Calculated properties

With r²SCAN, we obtain for Nb₅InC₂ [Immm] a net magnetic moment of 0.0 μB/atom. With r2SCANh, we obtain for LiCu23Ta8Se32 [P-42m] a net magnetic moment of 0.0 μB/atom. With HSE06, we obtain for Na₂Te₂O₅ [C2/c] a net magnetic moment of 0.0 μB/atom. With r2SCAN+U, we obtain for KAuO [I4/mmm] a net magnetic moment of 0.0 μB/atom. With r2SCAN+U, we obtain for Ba₇La₁₆Cu₄MgPt₄O₄₀ [P1] (remark: the magnetic order is undecided) a net magnetic moment of 0.1 μB/atom. With r2SCAN+rVV10, we obtain for Sr₃Ge₂O₇ [P1̄] a net magnetic moment of 0.0 μB/atom. Calculations on Zr₇Ge(P₂O₇)₈ [P1̄] with PBE0 yield a net magnetic moment of 0.0 μB/atom. Calculations on KBaAu₂Sb₂ [P3̄m1] with r²SCAN yield a net magnetic moment of 0.0 μB/atom. With HSE06, we obtain for Tl₂Ti₄O₉ [C2/m] a net magnetic moment of 0.0 μB/atom. Calculations on cubic SrWO₃ with r²SCAN yield a net magnetic moment of 0.0 μB/atom. With r²SCAN, we obtain for Tb2Ir3Ga [R-3m] (remark: 4f moments left out) a net magnetic moment of 0.0 μB/atom. Calculations on Ag₂HfTe₃ [C2/m] with r2SCAN+rVV10 yield a net magnetic moment of 0.0 μB/atom. With r2SCAN+rVV10, we obtain for anti-ThCr2Si2-type Ce2BiO2 [I4/mmm] a net magnetic moment of 0.0 μB/atom. With r²SCAN, we obtain for Al₇IrW₁₂O₄₈ [P1] a net magnetic moment of 0.0 μB/atom. With HSE06, we obtain for quadruple perovskite SrCu₃Sn₄O₁₂ (remark: the magnetic order is undecided) a net magnetic moment of 0.1 μB/atom. Calculations on L12 Pd₃Sn with r²SCAN yield a net magnetic moment of 0.0 μB/atom.